r2SCAN gives CaAuZn3 (C2/c) a length of lattice vector a of 5.824 angstrom, a b-axis lattice constant of 11.36 angstrom and a cell parameter along the c axis of 5.805 angstrom.

PBEsol gives a film with its surfaces parallel to the (10-10) planes of Ba7Sr4Ca (roughly 12 angstroms thick, using the ordered phase's crystallographic axes) a length of lattice vector a of 6.747 angstrom, a b-axis lattice constant of 16.53 angstrom, an average nearest-neighbor distance ⟨dNN⟩ of 4.029 angstrom and a separation of the outermost nuclei along the surface normal of 9.522 angstrom.

r2SCAN predicts that a Se-on-P substitution (Se(P)) in RbCd4P2As (R-3m) (doped with 25% selenium) has a length of lattice vector a of 4.482 angstrom, a cell parameter along the c axis of 37.01 angstrom, an average bond length at the dopant site (4 nearest neighbors) of 2.834 angstrom and a change in cell volume per atom of 2.991 %.

r2SCAN predicts that a Pb-on-In substitution (Pb(In)) (10-fold site) in Au6AgIn2Sb (Cm) (1 of 6 replaced) has a length of lattice vector a of 14.09 angstrom, a b-axis lattice constant of 4.618 angstrom, a cell parameter along the c axis of 7.925 angstrom, an average bond length at the dopant site (10 nearest neighbors) of 3.124 angstrom and a change in cell volume per atom of 1.027 %.